Crystal  Symmetry  System  Theory  Remark  Substitution energy [eV]
Mg6S5Se  P3m1  Sb substituting for Se, 1 in 4  GGA-PBE  doubtful: it includes the strain energy of another functional's geometry  3.46
orthorhombic Cu3AsS4  -  Si-for-As substitution (Si_As), 1 of 4 replaced  GGA-PBE  -  -1.90
Ti6Pt7Al16  Fm-3m  Cd substituting for Al (12-fold site), 1 in 16  GGA-PBE  doubtful  1.76
double perovskite Ba2ScNbO6  Fm-3m, #225  La-for-Sc substitution (La_Sc), 1 of 4 replaced  SevenNet-0 (machine-learned potential)  doubtful  1.87
Mg2AlNbO6  R3, #146  Ge-for-Al substitution (Ge_Al), 1 of 4 replaced  LDA  -  5.01
stannite-type CZTS  -  Bi-for-Sn substitution (Bi_Sn), 1 of 4 replaced  PBEsol+D3  doubtful: it includes the strain energy of another functional's geometry  1.22
Sn2GeSeTe2  P3m1  As substituting for Te (next to 3 Ge and 3 Sn), 1 in 8  GGA-PBE  doubtful: it includes the strain energy of another functional's geometry  0.57
cubic barium stannate  Pm-3m, #221  Tl-for-Ba substitution (Tl_Ba), 1 of 8 replaced  PET-OMat-S (machine-learned potential)  -  5.92
CoNi2Si6  Immm  Fe substituting for Co, 1 in 4  SCAN  doubtful: it includes the strain energy of another functional's geometry  0.33
B20 rhodium silicide  -  Ga-for-Si substitution (Ga_Si), 1 of 16 replaced  r²SCAN  doubtful: it includes the strain energy of another functional's geometry  0.12
rock-salt AlAs  Fm-3m  Si substituting for Al, 1 in 16  LDA  doubtful: it includes the strain energy of another functional's geometry  0.79
zincblende gallium antimonide  -  Sn-for-Ga substitution (Sn_Ga), 1 of 16 replaced  GGA-PBE  doubtful  0.80
GaAlB4N6  Cm, #8  Pb-for-Al substitution (Pb_Al), 1 of 6 replaced  r²SCAN  -  10.47
V5B2Si  Fmmm  Nb substituting for V (3-fold site), 1 in 20  LDA  doubtful: it includes the strain energy of another functional's geometry  0.36
TaNbO5  Pmc21, #26  Hf-for-Ta substitution (Hf_Ta), 1 of 4 replaced  GGA-PBEsol  doubtful  0.55
GaAlAsSb  P3m1, #156  Ge-for-Sb substitution (Ge_Sb), -2% biaxial strain in the (0001) plane (indexed on the ordered cell), 1 in 9  LDA  doubtful  -0.05